{"compound": "Br8CaCeNa2", "space_group": "P2/m", "method": "r2SCAN+rVV10", "electron density-of-states effective mass [m_0]": 33, "effective conduction band density of states (300 K) [cm⁻³]": 4.8e+21, "splitting between the lowest and second-lowest conduction bands [eV]": 0.12, "hole eff. mass [m_0]": 14, "hole DOS mass mdh [m_0]": 10, "effective density of states in the valence band at 300 K [cm⁻³]": 8e+20}
{"compound": "Au6HfY", "space_group": "Pmm2", "method": "r²SCAN", "bulk modulus [GPa]": 137}
{"compound": "AgScY2", "space_group": "Imm2", "method": "r²SCAN", "imaginary part of the interband dielectric function at 0.5 eV": 76, "imaginary part of the interband dielectric function at 0.75 eV": 45, "imaginary part of the interband dielectric function at 1 eV": 28, "imaginary part of the interband dielectric function at 1.25 eV": 19, "imaginary part of the interband dielectric function at 1.5 eV": 17, "imaginary part of the interband dielectric function at 2 eV": 13}
{"compound": "terlinguaite (ClHg2O)", "method": "r²SCAN", "energy above hull (E_hull) [meV/atom]": 4, "E_coh [eV per atom]": 1.82, "ρ [g/cm³]": 9.05, "formation enthalpy with spin-orbit coupling [eV per atom]": -0.556, "measured": "density = 9.31 g/cm³ (terlinguaite, X-ray)"}
{"compound": "Y5ZnIn4", "space_group": "P4/mmm", "method": "r²SCAN", "bulk modulus [GPa]": 63}
{"compound": "Cu3O6Pt", "space_group": "R3", "method": "r²SCAN", "Fermi-level density of states g(EF) in the presence of SOC [per eV per atom]": 0.29, "E_coh with spin-orbit coupling [eV per atom]": 4.00}
{"compound": "Sr2RuSbO6", "space_group": "P21/c", "method": "HSE06", "maximum absolute local magnetic moment on Ru (atomic-sphere integration) [μB]": 0.65}
{"compound": "TlLaP2Se6", "space_group": "P21/c", "method": "r2SCAN+rVV10", "nearest-neighbour P–Se distance [Å]": 2.16, "nearest-neighbour La–Se distance [Å]": 3.10, "nearest-neighbour Tl–Se distance [Å]": 3.29}
{"compound": "C20H18N4NiO6", "space_group": "P-1", "method": "r2SCAN+rVV10", "m(Ni) [μB]": 1.68}
{"compound": "Mn2NiPt9", "space_group": "P4/mmm", "method": "r²SCAN", "magnetization [T]": 0.72, "degree of spin polarisation at the Fermi energy [%]": -4}
{"compound": "CuMgNi4", "space_group": "F-43m", "method": "r²SCAN", "principal component of the electric field gradient at the magnesium site [×10²¹ V/m²]": 0.00, "principal component of the electric field gradient at the nickel site [×10²¹ V/m²]": 0.24, "Ni quadrupolar asymmetry parameter ηQ": 0.00, "abs(CQ) for Ni [MHz]": 0.938, "highest nuclear quadrupole resonance frequency of nickel [MHz]": 0.469, "principal component of the electric field gradient at the copper site [×10²¹ V/m²]": 0.00}
{"compound": "La7Ge3", "space_group": "P63mc", "method": "r²SCAN", "remark": "metallic, and in good metals electrons carry most of the heat", "bulk-to-shear modulus ratio": 1.84, "longitudinal sound velocity vL [km s⁻¹]": 3.46, "transverse elastic wave velocity vt [km s⁻¹]": 1.94, "mean acoustic wave velocity [km s⁻¹]": 2.16, "Debye characteristic temperature [K]": 202, "minimum phonon thermal conductivity [W m⁻¹ K⁻¹]": 0.40}
{"compound": "Ag3Pt2Sc3", "space_group": "P-62m", "method": "r²SCAN", "remark": "metallic, and in good metals electrons carry most of the heat", "bulk-to-shear modulus ratio": 2.84, "longitudinal sound velocity vL [km s⁻¹]": 4.07, "transverse elastic wave velocity vt [km s⁻¹]": 1.99, "mean acoustic wave velocity [km s⁻¹]": 2.24, "Debye characteristic temperature [K]": 250, "minimum phonon thermal conductivity [W m⁻¹ K⁻¹]": 0.63}
{"compound": "CuAuF6", "space_group": "R-3", "method": "r²SCAN", "band gap pressure coefficient [meV/GPa]": 64.9, "calculated bandgap volume deformation potential αV [eV]": -1.31, "calculated volume deformation potential of the minimum direct band gap [eV]": -0.37, "d ln M/d ln V": -0.95, "bulk modulus [GPa]": 20.3}
{"compound": "C3H6N6O5", "space_group": "P21/c", "method": "r2SCAN+rVV10", "mean Bader charge on carbon atoms [e]": 1.30, "mean Bader charge on hydrogen atoms [e]": 0.50, "mean Bader charge on oxygen atoms [e]": -0.66, "mean Bader charge on nitrogen atoms [e]": -0.60}
{"compound": "GdSi2", "space_group": "I41/amd", "method": "r²SCAN", "heat of formation [eV per atom]": -0.58}